DFT results

formula; space group; system; functional; result
Co3Pd(100) surface; #139; slab thickness = 3.6 Å; DFT-r2SCAN; calculated energy gap 0.00 eV
AgGa7; #225; neutral C interstitial, 32 atoms/cell; DFT-PBEsol; electronic density of states near the Fermi level (within about 0.4 eV) 0.392 states/eV per atom